Computed values

Ga2O3 (C2/m), Sn migration by the interstitial mechanism, β-phase, charge +4
functional: HSE06
remark: r2SCAN's barrier changed by +0.36 eV from the smaller supercell to the larger, so it may not be converged in the cell's size; In r2SCAN a form with the displaced host atom further from the guest, or the host further rearranged, lies up to 0.5 eV below the lowest compact form
migration barrier along [0 0 1]: 1.05 eV

Al2(CN2)3 (R-3c)
functional: r2SCAN with HSE06 band edges
p-type pinning level above the valence band edge: 1.07 eV
depth of the n-type pinning level below E_C: 0.42 eV

Sc2BiSb(10-11) surface (P6_3/mmc), top layer Sc, then Sb and, on the other side, top layer Bi, then Sc and Sb
functional: r2SCAN+rVV10
avg. surface energy γ_s: 1.12 J/m2
half the trace of the mean surface stress tensor (tensile positive): 0.4 N/m

Sn3Te2Se(10-10) surface (P-3m1), top layer a half-occupied layer of SnSe, then SnTe
functional: r2SCAN+rVV10
outward displacement of the outermost Se atoms relative to the slab centre: -0.26 Å
outward displacement of the outermost Sn atoms relative to the slab centre: -0.23 Å

lonsdaleite silicon, Si_{i} defect, growth conditions most conducive to defect formation
functional: r2SCAN with HSE06 band edges
remark: further charges may be stable
E_form (E_F at midgap): 3.76 eV

smithsonite (ZnCO3) (R-3c), Eu on Zn's site
functional: HSE06
trap level E_t − E_v (+1/0): 3.17 eV
trap depth E_c − E_t (+1/0): 2.66 eV

AgInTeSe (Cc), F_{Se} defect, growth conditions most conducive to defect formation
functional: r2SCAN+rVV10 with HSE06 band edges
remark: further charges may be stable
defect formation energy of the +1 charge state for E_F at the valence band edge: 0.86 eV
defect formation energy of the -1 charge state for E_F at the valence band edge: 2.58 eV
defect formation energy of the -2 charge state for E_F at the valence band edge: 4.23 eV

Sn0.619W0.381S2 (P-3m1), random alloy
functional: r2SCAN+rVV10
volume per atom: 21.9 Å^3/atom

CuAlSe2 (copper aluminum diselenide) (P-4m2)
functional: HSE06
computed bandgap in the monolayer limit: 2.79 eV

gamma-silicon nitride, P_{N} defect
functional: r2SCAN with HSE06 band edges
remark: further charges may be stable
unpaired-spin count for q = +4: 0.00
unpaired-spin count for q = +1: 1
unpaired-spin count for q = 0: 0.00
unpaired-spin count for q = -1: 1
unpaired-spin count for q = -2: 0.00

LiNbO3-type MgTiO3 (R3c), Ti on Mg's site
functional: DD-RSH-CAM
remark: further charges may be stable
trap level E_t − E_v (+2/+1): 4.06 eV
trap depth E_c − E_t (+2/+1): 2.39 eV
trap level E_t − E_v (+1/-1): 5.21 eV
trap depth E_c − E_t (+1/-1): 1.24 eV

GaRuF6(01-12) surface (R-3), top layer F, then 2 F, from the bulk band edges
functional: r2SCAN
E_vac − E_VBM: 7.40 eV

cubic Y2O3 (Ia-3), interstitial O next to interstitial O
functional: PBE0
remark: O_i–O_i(-4) is lower with its parts further apart
trap level E_t − E_v (-2/-4): 3.26 eV

LaAsS3(100) surface (Pna2_1), top layer S (out of AsS), then As (out of AsS), La, S, S, S, S, La, AsS, AsS and La, from the bulk band edges
functional: r2SCAN
E_vac − E_VBM: 5.01 eV

CaBiO(PO4) (P-1), (010) face, top layer O, then P
functional: r2SCAN
outward displacement of the outermost O atoms relative to the slab centre: -0.38 Å

LaPd5Si2 (Immm), (100) surface, ending in LaPd5Si2 over LaPd5Si2
functional: r2SCAN
surface formation energy: 1.39 J/m2